Within B2GP-PLYP-D3(BJ)//ωB97X-D3(BJ), the gas-phase ion-pair formation e⁻ + MoCl3(NCMe)2 → MoCl3(NCMe)⁻ (rearranged) + MeCN⁺ + e⁻ (NCMe: acetonitrile) (remark: not checked against measurements) is found to have an Eth (thermochemical, 0 K) of 10.64 eV. the reaction Ru(acac)(CO)2* → Ru(CO)2* + acac* on Al/Ru-terminated RuAl(110) (acac: acetylacetonate) was studied in optB88-vdW//rev-vdW-DF2 (remark: the same calculation in rev-vdW-DF2 missed its lab check; DFT didn't follow the whole path), where its Ea from the adsorbed reactant equals 0.89 eV. Within r2SCAN+rVV10, SiH2I2 on clean In0.5Ga0.5As(110) (coverage 0.69 per nm², intact) (remark: the alloy is an ordered stand-in; at best metastable, as a reacted form is lower in r2SCAN+rVV10) is found to have a surface distortion energy of 0.05 eV, an adsorbate contribution to the deformation energy of 0.02 eV, an interaction energy between the distorted adsorbate and distorted surface of -0.92 eV, a nonlocal dispersion contribution to the adsorption energy of -0.41 eV, a change in vibrational zero-point energy (ZPE) due to adsorption of 0.01 eV and a highest harmonic ν̃ of the adsorbate of 2275 cm⁻¹. *CH3C(O)CHC(CH2)O + *O → *CH2C(O)CHC(CH2)O + *OH on Ir(100) was studied in harmonic transition-state theory on r2SCAN+rVV10//rev-vdW-DF2 (remark: the same calculation in rev-vdW-DF2 missed its lab check on barriers), where its log10 k_fwd (s⁻¹ per site, unit coverages) at 200 °C equals 4.0, its log10 k_fwd (s⁻¹ per site, unit coverages) at 300 °C equals 5.6, its log10 k_fwd (s⁻¹ per site, unit coverages) at 400 °C equals 6.8 and its lg(k_rev/s⁻¹) at 300 °C, site-normalised, unit coverages equals 0.2. Within LAK on r2SCAN geometries, an O atom (bonded to 2 In and 1 Ga; 3.78 Å from the defect) at interstitial H (charge -1; as H on metal; nearest metals Ga at 1.5 Å, Ga at 2.2 Å, Ga at 2.6 Å, Ga at 3.2 Å and Ga at 3.3 Å) in amorphous In-Ga mixed oxide with a molar In-to-Ga ratio of 1:5 (remark: such values missed their lab check; a learned potential made the glass; usually not the lowest form at this charge) is found to have a ¹⁷O quadrupole coupling constant (C_Q) of 5.35 MHz. Within r2SCAN, P63mc 4H-SiC with 6.25% Ti occupancy of the C sublattice (3.0×10²¹ cm⁻³) (periodic array of neutral dopants, site beside 4 Si (quasi-cubic), at the undoped r2SCAN lattice, site symmetry m) (remark: not checked against measurements; the structure may be peculiar to so small a cell) is found to have a mean bond distance between the titanium atom and its first neighbours of 2.333 angstrom, a distance from Ti to its closest neighboring atom of 2.235 angstrom, a longest Ti nearest-neighbor bond length of 2.650 angstrom, a displacement Δr of Ti relative to the host lattice site of 1.12 angstrom, an avg. NN bond length of the replaced host atom (undoped) of 1.887 angstrom and a mean stress-free linear lattice strain of 1.370 %. Ge on La's site in hexagonal La2O3 in P-3m1 (charge 0, spin 1/2, about C3v symmetry, nucleus: La with 7 O at 2.36 to 2.76 Å, 3.91 Å from the atom with the most spin, mean of 6 alike) was studied in r2SCAN on HSE06 geometries (remark: this charge is never the stable one; the isotropic part lacks core polarization), where its isotropic hyperfine constant a_iso of ¹³⁹La equals 7.64 MHz and its b(¹³⁹La) (A∥ = a_iso + 2b) equals 1.33 MHz. Within HSE06 on r2SCAN geometries, an O atom (bonded to 3 Ga; 3.91 Å from the defect) at interstitial H (charge -1; as a hydroxyl; nearest metals Ga at 2.5 Å, Ga at 2.5 Å, Ga at 2.8 Å, Ga at 2.9 Å and Ga at 3.1 Å) in Ga2O3 in the amorphous phase (remark: such values missed their lab check; a learned potential made the glass; metals trap two of the electrons) is found to have a ¹⁷O quadrupole coupling constant (C_Q) of 3.91 MHz. the gas-phase protolysis Ta(N(CH3)2)5 + H2O2 → Ta(N(CH3)2)4(OOH) + HN(CH3)2 was studied in PBE0-D3(BJ)//ωB97X-D3(BJ) (remark: the same calculation in ωB97M-V missed its lab check on activation energies; part of the path wasn't followed, so the barrier may be higher), where its Δ‡H at 298 K (singlet PES, referenced to separated reactants) equals -37.3 kJ mol⁻¹. one H2 molecule on free-standing graphene with a 16-atom hole (four rings, fused as in pyrene) whose 10 rim atoms are replaced by O was studied in rev-vdW-DF2 on r2SCAN+rVV10 geometries (remark: r2SCAN+rVV10 missed its lab check on the few such cases measured; partly strain, at r2SCAN+rVV10's lattice constant; only a gas that has settled in a well meets a barrier), where its ETS − E_sheet − E_gas for permeation equals -0.034 eV. The reaction Ga(C2H5)2* → GaH(C2H5)* + C2H4(g) (β-hydride elimination; the group's β H atom goes to the Ga atom that bore the alkyl) at the two atoms of one dimer (Ge-Ga(C2H5)2 and Ge-H) on otherwise H-covered Si(001)-2×1, with its top layer of Ge (2.36 nm² cell) was studied in RPBE//r2SCAN+rVV10 (remark: not checked against measurements), where its E(separated products) − E(initial state) equals 0.96 eV, its reaction energy to the adsorbed products, before desorption equals 0.95 eV and its energy cost of releasing the product molecule from the surface into the gas phase equals 0.01 eV. Within r2SCAN, the O-O pair (O off-centre on a vacant Ni site) in nickel monosilicide in Pnma, no. 62 (MnP type structure, 96-site supercell, 2.24 Å apart, on lattice sites 3.85 Å apart, sharing 2 host neighbours, each O beside 3 Si) is found to have an excess relaxation volume of the pair over the two separated defects combined of -2.0 Å³, a greatest distance moved by a host atom of 0.37 angstrom, a partial charge on oxygen from Bader analysis of -1.70 e, a nearest O–Si separation of 1.75 angstrom and a displacement of O from the ideal lattice site of 1.13 angstrom. The etch step (*O)SnF3 + HF(g) → *OH + SnF4(g) (HF breaking the last Sn-O back bond; once the site has reacted with 2 HF; Sn in place of the reacting Si atom; the site also has a dative bond to *OH) on low-cristobalite SiO2(101) carrying 4.9 single silanol (≡Si–OH) sites per nm² (1.63 nm² cell) was studied in r2SCAN+rVV10, where its length of the newly formed O–H bond in the product equals 0.97 angstrom. The W(Hf)–O(i) center in monoclinic hafnium oxide (charge -1, spin 1/2, about C1 symmetry, nucleus: O with 1 W at 1.96 Å and 3 Hf at 2.18 to 2.83 Å, 1.96 Å from the atom with the most spin) was studied in DD-PBE0 on HSE06 geometries, where its isotropic hyperfine parameter a for ¹⁷O equals -1.12 MHz, its uniaxial hyperfine constant b of the oxygen-17 nucleus (A∥ = a + 2b) equals -6.15 MHz, its ¹⁷O nuclear quadrupole coupling e²Qq/h equals -3.64 MHz and its net unpaired spin inside the atomic Voronoi polyhedron equals 0.032 electrons. The Li(Al)–H(i) center in wurtzite aluminum nitride in P6_3mc, no. 186 (charge +1, Cs symmetry, local vibrational mode: the only one, mainly a stretch of N-H) was studied in RPBE at r2SCAN's lattice (remark: the ground state's spin is unsure), where its ν_harm equals 3487 cm⁻¹. F(i) in ζ-niobium pentoxide was studied in DD-RSH-CAM (remark: a lower state may be missing; a charge may not be stable; the guest may have taken a host atom's site; a further charge may be stable; this method missed its lab check), where its most positive thermodynamically stable charge state equals 4 e. Within RPBE + defect scattering theory, the rearranged defect that began as Cl on Ir's site in Al3Ir in P63/mmc (remark: not checked against measurements; the lattice has imaginary phonons in one or more functionals; may not be converged with the cell's size; a host atom left its site as it relaxed; may depend on the cell's size) is found to have a Tr(Δρ0)/(3c) (c → 0) of 133 μΩ cm per at.%. Co on B's site in HfB2 in P6/mmm was studied in RPBE on r2SCAN geometries (remark: not checked against measurements; may not be converged with the cell's size), where its dissolution energy of Co with elemental bulk Co and B as reference states equals 2.62 eV. An O atom (bonded to 3 In and 1 Zn; 3.28 Å from the defect) at two interstitial H from a split H2 (charge 0; as one H on metal and a hydroxyl; the metals nearest to either H are Zn at 1.8 Å, In at 2.0 Å, Zn at 2.5 Å, In at 2.6 Å and In at 2.6 Å) in amorphous In-Zn mixed oxide with a molar In-to-Zn ratio of 2:1 was studied in r2SCAN (remark: such values missed their lab check; a learned potential made the glass), where its ¹⁷O quadrupole coupling constant (C_Q) equals -1.77 MHz and its η (EFG) equals 0.69. The reaction S(g) → S(surface) on S/4H-SiC(11-20) at 0.9 S per nm², starting from the bare surface (1.07 nm² cell) was studied in HSE06//r2SCAN+rVV10 (remark: r2SCAN+rVV10 missed its lab check on metals), where its mean reaction energy between zero coverage and this coverage equals -4.29 eV. The etch step Cl2(g) → Cl (on the site's neighbour Si) + Cl (on the site's own Si), with the surface's Si-Si parted (the first reaction of Cl2 near the Si-Si back bond of (*Si)(*SiH)2SiH) on Si(110), with one H on each top Si atom (1.25 nm² cell) was studied in HSE06-D3(BJ)//r2SCAN+rVV10 with a ωB97M-V cluster correction (remark: not checked against measurements), where its pre-reaction adsorption energy (negative = favorable) equals -0.14 eV and its energy of reaction (infinitely separated reactants to product) equals -2.72 eV. Within PBEsol on HSE06 geometries, the N(O)–P(Si) center in zircon (ZrSiO4) (charge -1, spin 1/2, about C1 symmetry) (remark: this charge is never the stable one) is found to have a total nitrogen spin population of 0.00 electrons, a total oxygen spin population of 0.19 electrons, a total phosphorus spin population of 0.01 electrons, a total silicon spin population of 0.02 electrons and a total zirconium spin population of 0.77 electrons. Cr on Si's site in Si2N2O in Cmc21 (net spin 3 μB at charge -3 and 4 μB at charge -4) was studied in HISS + one-dimensional multiphonon theory with HSE06 coupling (remark: one charge is never the lowest (negative U); the same atoms are lower as another defect; the spin is unsure; an unsure charge correction; the repulsion is overstated; such values missed their lab check badly, and real capture can be far faster), where its electron capture cross-section σn at room temperature via direct multiphonon emission, defect charge q = -3 before capture equals 1.8e-23 cm². The removal of one surface atom as NH3(g) on GaN(10-10) with one OH on each top Ga and one H on each top N, after adsorption of 1.0 HCl per nm² (0.99 nm² cell) was studied in rev-vdW-DF2//r2SCAN+rVV10 (remark: not checked against measurements; a rebuilt layer, which a real surface needn't reach; an upper bound), where its removal energy of the most easily removed site found, with surface species providing any ligands equals 0.52 eV. Within transition-state theory on HSE06-D3(BJ) on r2SCAN+rVV10 geometries, a single Cl atom on free-standing single-layer 1H-WSe2 with a monovacancy in the upper Se plane (remark: not checked against measurements; bonds of the sheet break open; the atom probably desorbs more easily than it passes; rough, by a factor of ten or more; no tunnelling) is found to have a log10 of the hopping rate through the sheet in s⁻¹ from the landing site of a guest approaching from above, 25 °C of -110.0 and a log10 of the hopping rate through the sheet in s⁻¹ from the landing site of a guest approaching from above, 400 °C of -41.7. Sc solute at the Σ5 (310)[001] STGB in bcc Mo (substituting for Mo, 3.19 solute atoms per nm²) was studied in PBEsol + Landauer transport (remark: the same calculation in r2SCAN missed its lab check on pure metals' clean boundaries; may not be converged), where its increase in resistance-area product over the clean boundary equals 0.314 fΩ m², its area-specific resistance equals 0.951 fΩ m², its average probability of electron reflection equals 54.7 % and its area-normalized Landauer conductance equals 0.5745 ×10¹⁵ S/m². Within rev-vdW-DF2//r2SCAN+rVV10, hydroxylated α-Al2O3(1-102), with 4.1 terminal OH and 4.1 bridging OH per nm², after replacing 8.2 OH per nm² by Cl (1.22 nm² cell) (remark: a rebuilt layer, which a real surface needn't reach; the starting surface has a lower form) is found to have a vacuum level shift relative to the unmodified surface, referenced to the electrostatic potential deep in the slab of 1.82 eV. Zn2SnO4 (P4122) with Sb on 12.5% of the Zn sites (3.1×10²¹ cm⁻³) (periodic array of neutral dopants, site beside 4 O, at the undoped r2SCAN lattice, site symmetry 2, no spin-orbit coupling) was studied in HSE06 on r2SCAN geometries (remark: not checked against measurements; its carriers are neither clearly free nor bound), where its conduction band velocity normalized to the undoped band's at the level one electron per dopant would reach (corrected for the dopant array's band folding) equals 0.80, its conduction-band unfolding weight at the nominal Fermi energy for one electron per impurity equals 67 %, its fraction of conduction-band weight on antimony at the level one electron per dopant would fill to equals 11 % and its CB weight on replaced host atom (undoped, at EF for n = N_dopant) equals 3.3 %. A Si atom (in Cl5H5HfN3Si2; bonded to 3 Cl and Si) of the adsorbed product of the step Hf-N-H* + Si2Cl6 → Hf-N-Si(SiCl3)Cl2* + HCl (earlier: HfCl4 binds at N-H and loses Cl as HCl, then NH3 replaces the grafted group's Cl with NH2, releasing HCl (three times); SiCl3 = trichlorosilyl) on β-Si3N4(0001) (6.0 NH2/nm², 6.0 NH/nm²) (coverage 0.67 per nm²) was studied in r2SCAN on r2SCAN+rVV10 geometries (remark: the product may have lower forms), where its ground-state partial charge on Si from Bader analysis equals 1.72 e, its Bader atomic charge q(Si) in the core-hole final state, hole charge counted equals 1.27 e and its extra electrons in the adsorbate's Bader volumes with the core hole relative to the ground state (overestimate of charge transfer) equals 0.13. Within r2SCAN with HSE06 band edges, Ca(Hf) in ordered Hf0.5Zr0.5O2 in P2_1, no. 4 (an ordered alloy, in the growth that favours it most, with chemical potentials relative to the elements of -5.74 eV for Ca and -9.21 eV for Hf) (remark: not checked against measurements) is found to have a formation energy in the 0 charge state with the Fermi level at the valence band maximum of 3.48 eV, a formation energy in the -2 charge state with the Fermi level at the valence band maximum of 5.44 eV and a defect formation enthalpy with the Fermi energy at midgap of -0.27 eV. Dissolved Au in MoC in P-6m2 (rich limits set by the pure elements or spontaneous vacancies, ignoring other compounds) was studied in optB86b-vdW on r2SCAN geometries (remark: the same calculation in r2SCAN missed its lab check), where its Q (V_Mo mechanism, equilibrium, Mo-rich, from the most stable site) equals 8.65 eV and its equilibrium activation energy for diffusion by the Mo vacancy mechanism, relative to its most stable site (C-rich limit) equals 8.20 eV. The reaction PH3(g) + Cl* → PH2* + HCl(g) (exchange with a surface group; the molecule's H atom bonds to the surface group's Cl atom, and the rest of the molecule stays on the surface) at a surface In atom on otherwise clean InSb(110) (a neighbouring Sb bears H, 1.80 nm² cell) was studied in transition-state theory on ωB97M-V//r2SCAN+rVV10 (remark: not checked against measurements; the barrier may be largely the molecule's release from another site; the products lie above the transition state; the saddle may be that of another motion), where its log10 r (r in s⁻¹ per free site), from the gas phase at 1 Torr and 300 °C equals -1.4, its log10 r (r in s⁻¹ per free site), from the gas phase at 1 Torr and 400 °C equals -0.7, its log10 r (r in s⁻¹ per free site), from the gas phase at 1 Torr and 500 °C equals -0.1, its log10 of the rate coefficient in s⁻¹ for crossing the barrier out of the adsorbed state at 300 °C equals 1.7, its log10 of the rate coefficient in s⁻¹ for crossing the barrier out of the adsorbed state at 400 °C equals 3.4 and its log10 of the rate coefficient in s⁻¹ for crossing the barrier out of the adsorbed state at 500 °C equals 4.7.